r2SCAN meta-GGA run on Al3Ca7N2 in Cmmm, #65 finished: shear modulus of elasticity = 37 GPa, Young's modulus = 88 GPa
r2SCAN meta-GGA run on La3FeO6 in Cmc21 finished: shear modulus of elasticity = 46 GPa, Young's modulus = 124 GPa
r2SCAN meta-GGA run on BiNi2ZrSc4 in I4/mcm, #140 finished: shear modulus of elasticity = 31 GPa, Young's modulus = 81 GPa
r2SCAN meta-GGA run on Ta4Sr3O12 in Im-3m, #229 finished: shear modulus of elasticity = 109 GPa, Young's modulus = 275 GPa
r2SCAN meta-GGA run on Zn6Mg5 in P3m1, #156 finished: shear modulus of elasticity = 28 GPa, Young's modulus = 72 GPa
r2SCAN+rVV10 run on α-ZrNI in Pmmn finished: shear modulus of elasticity = 28 GPa, Young's modulus = 69 GPa
r2SCAN meta-GGA run on Ni2O5P in Pnma, #62 finished: shear modulus of elasticity = 67 GPa, Young's modulus = 177 GPa
r2SCAN+U run on NiMg3O4 in I4/mmm, #139 finished: shear modulus of elasticity = 128 GPa, Young's modulus = 310 GPa